DFT results

Calculations on the (10-10) surface of CaAgBi (space group P63mc) (4.2 Å film) with DFT-r2SCAN yield a calculated energy band gap of 0.66 eV.